GGA-PBEsol gives HgCdBeS3 [Cm, No. 8] an E_f of -0.60 eV/atom. r²SCAN predicts that PdPtTe4 [P2_1/c, No. 14] (remark: doubtful: it includes the strain energy of another functional's geometry) has an E_f of -0.29 eV/atom. TM gives AgPtMg2 [Cmmm, No. 65] an E_f of -0.45 eV/atom. HSE predicts that Rb2TiCl4Br2 [I4/mmm] has an E_f of -1.88 eV/atom. GGA-PBEsol gives ZrSb2O6F2 [P-3m1] (remark: doubtful: it includes the strain energy of another functional's geometry) an E_f of -1.89 eV/atom. r2SCAN+SOC predicts that MoTi5 [P-3m1, No. 164] has an E_f of 0.04 eV/atom. PET-OMat-S (machine-learned potential) predicts that BeCu2PbTe4 [I-4] has an E_f of -0.16 eV/atom. PET-MAD-S 1.6 (machine-learned potential) predicts that GaPb2La3 [P-3m1, No. 164] has an E_f of -0.64 eV/atom. r²SCAN predicts that Pt3TeS5 [Cm, No. 8] (remark: doubtful: it includes the strain energy of another functional's geometry) has an E_f of -0.43 eV/atom. MACE-MPA-0 (machine-learned potential) predicts that Al3In4PAs6 [R3m, No. 160] has an E_f of -0.32 eV/atom. GGA-PBEsol predicts that Cu2BaSrAs2 [P-3m1, No. 164] has an E_f of -0.79 eV/atom. mBEEF gives Al4Cu2CoIr [Cmm2, No. 35] an E_f of -0.61 eV/atom. r²SCAN predicts that HfAl2MgO6 [R3, No. 146] has an E_f of -3.32 eV/atom. SevenNet-0 (machine-learned potential) predicts that Hf5Mo [Cmmm] has an E_f of 0.00 eV/atom. HSE gives Fe4ZnGa3Al4 [Imm2] (remark: doubtful: it includes the strain energy of another functional's geometry) an E_f of 0.16 eV/atom. r²SCAN predicts that Ir3Si [I4/mcm, No. 140] (remark: doubtful: it includes the strain energy of another functional's geometry) has an E_f of -0.39 eV/atom. Measurements on it find a formation enthalpy of -36.7 kcal/mol (298 K).